Computed values

Task: estimate the r²SCAN, of the electrons alone, at long wavelengths result for Li2HgSeI2 [Cmc21].
Answer: birefringence 0.274 and index of refraction 2.033

Q: What does r²SCAN, of the electrons alone, at long wavelengths give for HgZnSiTe4 [I-4, no. 82]?
A: The birefringence is 0.061 and the index of refraction is 3.161.

Task: estimate the HSE06, of the electrons alone, at long wavelengths result for PON [Pnma, no. 62].
Answer: birefringence 0.231 and index of refraction 1.684

Q: What does r²SCAN, of the electrons alone, at long wavelengths give for Rb2PtSe2 (rubidium platinum selenide) [Immm, no. 71]?
A: The birefringence is 0.883 and the index of refraction is 2.328.